Simulation summary

Formula; Symmetry; System; Method; Remark; Result
Sn2CGe; P3m1; -1% uniaxial strain along [0001]; AM05; -; "D(E) averaged from about 0.2 eV below to about 0.2 eV above E_F 0.175 states/eV per atom; Fermi velocity averaged over the Fermi surface 3.884 10⁵ m/s; strain energy E_s 0.967 meV per atom; uniaxial tensile stress (negative in compression) -1.446 GPa"
LiPdSi2; Cmcm; -; rev-vdW-DF2; -; D(E) averaged from about 0.2 eV below to about 0.2 eV above E_F 0.399 states/eV per atom
HfZrSn2Se8; -; sheet, +3% biaxial strain in its plane; rSCAN; doubtful; D(E) averaged from about 0.2 eV below to about 0.2 eV above E_F 0.119 states/eV per atom
B2 CoAl; -; on the lattice of CoGa; PBE; -; "D(E) averaged from about 0.2 eV below to about 0.2 eV above E_F 0.480 states/eV per atom; Fermi velocity averaged over the Fermi surface 3.039 10⁵ m/s; largest atomic spin magnetic moment 0.000 Bohr magnetons"
TaW2; Fmmm; -; LDA; -; "D(E) averaged from about 0.2 eV below to about 0.2 eV above E_F 0.429 states/eV per atom; Fermi velocity averaged over the Fermi surface 8.268 10⁵ m/s"
Y2WN2O2; P-6m2; at 2.5 GPa; r2SCAN; -; D(E) averaged from about 0.2 eV below to about 0.2 eV above E_F 0.326 states/eV per atom
V3MoO6; R3; +2.4% biaxial strain in the (0001) plane; LDA; doubtful: the result may owe much to the strain of another method's geometry; "D(E) averaged from about 0.2 eV below to about 0.2 eV above E_F 0.755 states/eV per atom; spin polarization near E_F 58.14 %; largest atomic spin magnetic moment 1.046 Bohr magnetons"
ScBN2; Pmm2; on the lattice of AlBN2; LDA; -; D(E) averaged from about 0.2 eV below to about 0.2 eV above E_F 0.184 states/eV per atom
InGa3N3As; P3m1; +2.4% uniaxial strain along [0001], other dimensions held; MS2; -; D(E) averaged from about 0.2 eV below to about 0.2 eV above E_F 0.112 states/eV per atom
PbSnPBi; R3m; at 4 GPa; r²SCAN+rVV10; -; D(E) averaged from about 0.2 eV below to about 0.2 eV above E_F 0.332 states/eV per atom
Pb2RuHfO6; I4/m; -; PBEsol; -; "D(E) averaged from about 0.2 eV below to about 0.2 eV above E_F 0.302 states/eV per atom; spin polarization near E_F -84.90 %; largest atomic spin magnetic moment 1.350 Bohr magnetons"
TlSbPBr; R3m; +1.6% biaxial strain in the (0001) plane; PBEsol; -; "D(E) averaged from about 0.2 eV below to about 0.2 eV above E_F 0.113 states/eV per atom; strain energy E_s 1.942 meV per atom; mean in-plane normal stress in the tension-positive convention 0.724 GPa"
NbSb2; C2/m; -2.4% biaxial strain in the (010) plane; r2SCAN; -; "D(E) averaged from about 0.2 eV below to about 0.2 eV above E_F 0.149 states/eV per atom; strain energy E_s 19.67 meV per atom; mean in-plane normal stress in the tension-positive convention -5.779 GPa"
VWO5; I4mm; -; r2SCAN; -; D(E) averaged from about 0.2 eV below to about 0.2 eV above E_F 0.319 states/eV per atom
LiInO2; P4/mmm; -; vdW-DF2; -; "D(E) averaged from about 0.2 eV below to about 0.2 eV above E_F 0.197 states/eV per atom; Fermi velocity averaged over the Fermi surface 2.140 10⁵ m/s; elastic constant C11 203.2 GPa; elastic constant C12 106.3 GPa; elastic constant C13 6.70 GPa; elastic constant C33 249.7 GPa"
FeCoPdNi; Pmmm; +3% uniaxial strain along [010], other dimensions held; BLYP; -; "D(E) averaged from about 0.2 eV below to about 0.2 eV above E_F 0.770 states/eV per atom; spin polarization near E_F -64.52 %; largest atomic spin magnetic moment 2.935 Bohr magnetons"